Relaxed structures from a DFT study of the aqueous cleavage of the Si-O bond of Si(OSiH3)F2-OSiH3 (a cluster model of SiO2) by water; 1 further explicit water

They can include metastable forms and fragments. Learned potentials proposed many of the starting structures.

The reactants' complex (2 F, 10 H, 4 O and 3 Si atoms, singlet), relaxed in B3LYP-D4 in a continuum of water:
19
pbc="F F F"
F -0.776 -0.713 1.974
Si 0.626 -1.033 1.281
F 1.211 -2.219 2.186
O 0.424 -1.635 -0.182
Si 0.261 -1.417 -1.817
O 1.639 0.189 1.417
Si 2.092 1.741 1.05
O -3.249 0.023 -0.289
O -0.726 1.194 -0.197
H 1.08 -0.27 -2.263
H 0.749 -2.661 -2.453
H -1.165 -1.212 -2.15
H 1.18 2.699 1.708
H 3.462 1.905 1.586
H 2.102 1.937 -0.415
H -3.136 -0.804 -0.783
H -3.515 -0.262 0.6
H -1.638 0.827 -0.246
H -0.621 1.712 -1.007

The products' complex (2 F, 10 H, 4 O and 3 Si atoms, singlet), relaxed in B3LYP-D4 in a continuum of water:
19
pbc="F F F"
F 1.826 -2.16 -1.64
Si 0.354 -1.565 -1.842
F -0.128 -2.202 -3.226
O 0.482 0.02 -1.992
Si 0.061 1.57 -1.582
O -0.575 -0.452 1.353
Si -1.688 0.559 2.055
O 2.049 -0.141 1.525
O -0.644 -2.072 -0.696
H 0.949 2.03 -0.491
H -1.351 1.593 -1.141
H 0.242 2.409 -2.785
H -2.983 0.261 1.405
H -1.784 0.303 3.514
H -1.315 1.978 1.838
H 2.486 -0.916 1.137
H 0.409 -0.309 1.477
H 2.319 0.602 0.96
H -0.708 -1.508 0.132

An intermediate (2 F, 10 H, 4 O and 3 Si atoms, singlet), relaxed in B3LYP-D4 in a continuum of water:
19
pbc="F F F"
F 1.547 -2.28 -0.133
Si 0.78 -0.847 -0.125
F 2.115 -0.08 -0.815
O 0.823 0.015 1.269
Si 1.706 1.275 1.873
O -0.247 -0.436 -1.331
Si -0.232 0.574 -2.639
O -2.876 -0.458 0.855
O -0.696 -1.848 0.583
H 3.131 0.893 2.016
H 1.593 2.459 0.988
H 1.142 1.594 3.204
H 0.727 0.092 -3.66
H 0.131 1.95 -2.225
H -1.602 0.569 -3.202
H -2.683 0.417 1.228
H -3.279 -0.275 -0.009
H -0.53 -2.303 1.426
H -1.549 -1.31 0.699

An intermediate (2 F, 10 H, 4 O and 3 Si atoms, singlet), relaxed in B3LYP-D4 in a continuum of water:
19
pbc="F F F"
F 2.659 -0.242 -1.17
Si 1.272 0.138 -0.326
F 1.183 1.621 -0.987
O 0.355 -1.056 -0.982
Si 0.507 -2.296 -2.064
O -0.38 0.616 0.591
Si -1.832 -0.254 0.505
O -0.281 2.854 1.827
O 2.015 -0.006 1.134
H 0.837 -1.767 -3.408
H 1.562 -3.239 -1.624
H -0.801 -2.988 -2.102
H -2.743 0.48 1.413
H -1.619 -1.628 0.996
H -2.37 -0.238 -0.869
H -0.753 3.559 1.354
H -0.695 2.819 2.704
H -0.379 1.512 1.09
H 1.462 0.115 1.918

An intermediate (2 F, 10 H, 4 O and 3 Si atoms, singlet), relaxed in B3LYP-D4 in a continuum of water:
19
pbc="F F F"
F -1.929 0.632 -1.94
Si -0.621 0.093 -1.029
F -0.921 -1.461 -1.407
O 0.817 -0.544 0.026
Si 0.943 -0.403 1.713
O -1.217 0.658 0.397
Si -2.529 1.504 0.943
O 0.515 0.888 -1.923
O 2.633 -1.754 -1.293
H 2.217 -1.091 2.022
H -0.182 -1.096 2.369
H 1.024 1.017 2.103
H -3.779 0.759 0.664
H -2.353 1.659 2.405
H -2.586 2.838 0.3
H 1.566 -1.034 -0.48
H 0.158 1.37 -2.684
H 2.734 -2.679 -1.017
H 3.51 -1.356 -1.169
